DFT results

[r2SCAN+rVV10] a shorted capacitor of polar (Pca21) ZrO2 (001) between Ti-ended TiN(111) electrodes, 8 cation planes thick, rock-salt TiN strained to fit the film, abrupt single-domain model, polarization counted from cubic fluorite, with 1/2 H added for each outermost cation at its top interface, polarized away from the top interface, at the interface that the polarization points away from (remark: not checked against measurements): surface density of contacts between the film's H and the electrode's Ti = 11.3 per nm², smallest interatomic separation between film-side H and electrode-side Ti = 1.99 Å, average H–Ti contact length (H in the film, Ti in the electrode) = 2.08 Å, surface density of contacts between the film's O and the electrode's Ti = 22.5 per nm², smallest interatomic separation between film-side O and electrode-side Ti = 2.05 Å, average O–Ti contact length (O in the film, Ti in the electrode) = 2.16 Å